{"compound": "orthorhombic Hf5TaMo4Re2", "space_group": "Amm2, No. 38", "method": "r2SCAN", "net magnetic moment μ [μ_B/atom]": 0.00}
{"compound": "tetragonal Tl2NbI5", "space_group": "P4/mmm, No. 123", "method": "r²SCAN+rVV10", "net magnetic moment μ [μ_B/atom]": 0.00}
{"compound": "monoclinic V2Mo3O14", "space_group": "C2, No. 5", "method": "r²SCAN+U", "net magnetic moment μ [μ_B/atom]": 0.00}
{"compound": "W6B2Se6S9", "space_group": "P31m", "method": "r²SCAN+rVV10", "net magnetic moment μ [μ_B/atom]": 0.00}